We ran AM05 on the V_{O}[0] defect in Ba4Cu3O6Se [Im-3m, no. 229] (calculated in a cell of 28 atoms) and found that its density of states within about 0.4 eV of the Fermi level is 0.215 states/eV per atom.
We ran PBEsol on Zr3O4 [Fmmm, no. 69] and found that its density of states within about 0.4 eV of the Fermi level is 0.235 states/eV per atom.
We ran r2SCAN+D3(BJ) on the In_{Sn} defect in Zr6AuSn [Pm-3, no. 200] (sublattice concentration 1/4) and found that its density of states within about 0.4 eV of the Fermi level is 0.794 states/eV per atom.
When Y2Ru3Ni [R-3m, no. 166] is calculated with r2SCAN, the density of states within about 0.4 eV of the Fermi level is 0.796 states/eV per atom.
When the Sr_{La} defect (site 1 of 2) in CaLa5S8 [I-4, no. 82] (sublattice concentration 1/10) is calculated with mBEEF, the density of states within about 0.4 eV of the Fermi level is 0.553 states/eV per atom.
We ran PBEsol on Sr2CaRuO6 [Fm-3m, no. 225] (remark: not the ground state) and found that its density of states within about 0.4 eV of the Fermi level is 0.388 states/eV per atom, its spin polarisation near the Fermi level is 50.95 %, its shear modulus (Hill average) is 36.58 GPa, its Young's modulus (Hill average) is 99.99 GPa, its elastic constant C11 is 255.9 GPa and its elastic constant C12 is 59.49 GPa.
When the V_{Pt}[0] defect (site 3 of 3) in ordered YPt2In0.5Ga1.5 [P-4m2, no. 115] (calculated in a cell of 30 atoms) is calculated with HSE06, the density of states within about 0.4 eV of the Fermi level is 0.376 states/eV per atom.
When the Ca_{Mg} defect in Mg2VO4 [Fd-3m, no. 227] (sublattice concentration 1/8) is calculated with r2SCAN, the density of states within about 0.4 eV of the Fermi level is 0.211 states/eV per atom, the spin polarisation near the Fermi level is 99.89 %, the net spin moment of the cell is 4 μB and the largest spin moment on one atom is 0.822 μB.
We ran r2SCAN on the Al_{Y}[0] defect (11-fold site) in Y6Ga2Al [P-62m, no. 189] (calculated in a cell of 27 atoms) and found that its density of states within about 0.4 eV of the Fermi level is 0.975 states/eV per atom.
We ran r2SCAN on ordered Hf1.5Zr0.5CS [P3m1, no. 156] and found that its density of states within about 0.4 eV of the Fermi level is 0.198 states/eV per atom.
When the Sb_{Sn} defect (site 2 of 2) in AgCu5Sn2 [Pmm2, no. 25] (25% Sb-doped) is calculated with LDA, the density of states within about 0.4 eV of the Fermi level is 0.249 states/eV per atom.
When the Au_{Ni} defect in NbNi2 [Fd-3m, no. 227] (sublattice concentration 1/16) is calculated with HSE06, the density of states within about 0.4 eV of the Fermi level is 0.671 states/eV per atom, the spin polarisation near the Fermi level is -1.01 %, the net spin moment of the cell is 15.7 μB and the largest spin moment on one atom is 0.757 μB.
We ran N12 on WPd12Sn3 [P4/mmm, no. 123] and found that its density of states within about 0.4 eV of the Fermi level is 0.533 states/eV per atom.
When the Ge_{Sn} defect in Pd5SnP [P4/mmm, no. 123] (sublattice concentration 1/4) is calculated with HSE06, the density of states within about 0.4 eV of the Fermi level is 0.318 states/eV per atom.
When the Se_{S}[0] defect in La4IrSe2S [P2/m, no. 10] (calculated in a cell of 32 atoms) is calculated with r2SCAN, the density of states within about 0.4 eV of the Fermi level is 0.648 states/eV per atom.
We ran HSE06 on the Ge_{Al} defect in AgAl4 [C2/m, no. 12] (sublattice concentration 1/24) and found that its density of states within about 0.4 eV of the Fermi level is 0.310 states/eV per atom.